[r2SCAN] Pd2Cl5F3 (Cm, no. 8), biaxially strained by -3.6% in the (001) plane (remark: without LO-TO splitting): highest optical phonon frequency at Γ = 628 1/cm
[HSE06] Cs2HfSe3 (Cmcm, no. 63) (remark: without LO-TO splitting): highest optical phonon frequency at Γ = 259 1/cm
[LDA+U] GdScO2 (R-3m): net magnetic moment μ = 1.75 μB per atom
[vdW-DF-C09] Sr2Ag (Pnnm): frequency of the lowest Γ-point optical mode (negative values denote imaginary frequencies) = 31.95 1/cm
[PBEsol] Lu2Y2GaN5 (R-3m, no. 166) (remark: doubtful: the gap is so narrow that the bands may be inverted): direction-averaged hole mass mh (harmonic mean) = 0.460 m₀
[PET-MAD-S 1.6 (machine-learned potential)] SrCu2SiS3Se (P1, no. 1): bulk modulus = 42 GPa
[optPBE-vdW] HfPd3 (Pm-3m, no. 221): density of electronic states g(E) within roughly 0.4 eV on either side of the Fermi level = 0.636 states/eV per atom
[PET-MAD-S 1.6 (machine-learned potential)] BaYPd2Ga2 (P-3m1, no. 164): frequency of the lowest Γ-point optical mode (negative values denote imaginary frequencies) = 55.29 1/cm